Formula, Symmetry, Functional, Lowest photon energy with direct absorption coefficient α_dir ≥ 1 μm⁻¹ [eV], Calculated absorption onset energy minus bandgap [eV], Lowest photon energy with direct absorption coefficient α_dir ≥ 10 μm⁻¹ [eV], α_dir(589 nm) [per μm], Limiting efficiency of a 0.5-micrometre-thick solar cell based on the direct absorption spectrum [%]
CsInSnBr6, P312, r²SCAN+rVV10 shifted to the HSE06 gap, 3.17, 0.24, 4.40, 0.00, 0.7
Na3Ag3NiF8, R-3m, r²SCAN+U shifted to the HSE06 gap, 4.46, 0.76, 6.32, 0.00, 0.0
K3Mg2MnF9, P-3m1, r²SCAN+U shifted to the HSE06 gap, 8.57, 2.74, 9.50, 0.00, 0.0
K2InNpCl6, C2/m, r²SCAN+rVV10 shifted to the HSE06 gap, 4.51, 0.84, 4.71, 0.00, 0.2
KCdSbBr6, P312, r²SCAN+rVV10 shifted to the HSE06 gap, 3.65, 0.00, 3.80, 0.00, 0.7
ordered Cs0.5Rb0.5IO3, Pm, r²SCAN shifted to the HSE06 gap, 4.10, 0.04, 4.69, 0.00, 0.0
KNaOsO4, I-4, r²SCAN shifted to the HSE06 gap, 2.78, 0.23, 3.10, 0.00, 5.7
MnC2O4·3H2O, Pcca, r²SCAN+U+rVV10 shifted to the HSE06 gap, 4.32, 0.05, 5.85, 0.00, 0.0
C7H7ClN4, P21/c, r²SCAN+rVV10 shifted to the HSE06 gap, 5.27, 0.06, 5.42, 0.00, 0.0
CuB2S4O16, P-1, r²SCAN shifted to the HSE06 gap, 5.07, 0.63, 6.29, 0.00, 0.0
CuSO4 (copper(II) sulfate), P-1, r²SCAN shifted to the HSE06 gap, 4.04, 0.18, 4.11, 0.00, 0.0
Bi2MgZrO6, R3, r²SCAN shifted to the HSE06 gap + spin-orbit coupling, 3.87, 0.06, 3.95, 0.00, 0.1
xenotime-type scandium arsenate, -, r²SCAN shifted to the HSE06 gap, 6.42, 0.42, 6.99, 0.00, 0.0
BaCrF6, C2/m, r²SCAN+U shifted to the HSE06 gap, 3.25, 0.17, 4.93, 0.00, 1.6
KLiMoO4·H2O, Pbca, r²SCAN shifted to the HSE06 gap, 6.13, 0.05, 6.19, 0.00, 0.0
ScOF (scandium oxyfluoride), Pmmn, r²SCAN+rVV10 shifted to the HSE06 gap, 6.55, 0.05, 6.84, 0.00, 0.0